## Ba2Ni5Ge4 [C2/m]
DFT-r2SCAN results
phonon energy below which half of the resistivity at 77 K lies: 8.2 meV

## PrAu3Al7 [R-3c]
DFT-r2SCAN results
phonon energy below which half of the resistivity at 77 K lies: 13 meV

## LaIr3B2 [P6/mmm, hexagonal]
DFT-r2SCAN results
phonon energy below which half of the resistivity at 77 K lies: 6.4 meV

## Ba4Bi3 [I-43d]
DFT-r2SCAN results
phonon energy below which half of the resistivity at 77 K lies: 6.4 meV

## Li2AgSn2 [I41/amd, tetragonal]
DFT-r2SCAN results
phonon energy below which half of the resistivity at 77 K lies: 9.0 meV

## Heusler Cu2HfAl
PBEsol + spin-orbit coupling results
phonon energy below which half of the resistivity at 77 K lies: 7.9 meV

## hexagonal MgB2
DFT-r2SCAN results
phonon energy below which half of the resistivity at 77 K lies: 33 meV

## Ca2Pt3Si [R-3m, rhombohedral]
DFT-r2SCAN results
phonon energy below which half of the resistivity at 77 K lies: 10 meV

## Ni2Si [Pmmn, orthorhombic]
DFT-r2SCAN results
phonon energy below which half of the resistivity at 77 K lies: 16 meV

## Zr2S [Pnnm, orthorhombic]
DFT-PBEsol results
phonon energy below which half of the resistivity at 77 K lies: 17 meV

## BaPtSi [P213]
DFT-r2SCAN results
phonon energy below which half of the resistivity at 77 K lies: 10 meV

## SrNiGe [Pnma]
DFT-r2SCAN results
phonon energy below which half of the resistivity at 77 K lies: 11 meV

## Ni2AuSn4 [R-3m]
DFT-r2SCAN results
phonon energy below which half of the resistivity at 77 K lies: 11 meV

## CoSbTe [Pmn21, orthorhombic]
DFT-r2SCAN results
phonon energy below which half of the resistivity at 77 K lies: 16 meV

## Nb5Sb4 [I4/m, tetragonal]
DFT-r2SCAN results
phonon energy below which half of the resistivity at 77 K lies: 13 meV

## Mo2N [Pmmn, orthorhombic]
DFT-r2SCAN results
phonon energy below which half of the resistivity at 77 K lies: 22 meV

## DyNiIn2 [Cmcm, orthorhombic]
DFT-r2SCAN results
phonon energy below which half of the resistivity at 77 K lies: 10 meV

## Y2RuAl4Ge2 [I4/mmm, tetragonal]
DFT-r2SCAN results
phonon energy below which half of the resistivity at 77 K lies: 17 meV

## LiSmCu2P2 [P-3m1, trigonal]
DFT-r2SCAN results
phonon energy below which half of the resistivity at 77 K lies: 13 meV

## LaPdSi [I41md, tetragonal]
DFT-r2SCAN results
phonon energy below which half of the resistivity at 77 K lies: 11 meV

## Pd5Al3 [Pbam, orthorhombic]
DFT-r2SCAN results
phonon energy below which half of the resistivity at 77 K lies: 12 meV

## NiAs-type AlP [P63/mmc, hexagonal]
DFT-r2SCAN results
phonon energy below which half of the resistivity at 77 K lies: 22 meV

## Co3SnGe2 [P6/mmm, hexagonal]
PBEsol + spin-orbit coupling results
phonon energy below which half of the resistivity at 77 K lies: 14 meV

## beta-WB
DFT-r2SCAN results
phonon energy below which half of the resistivity at 77 K lies: 17 meV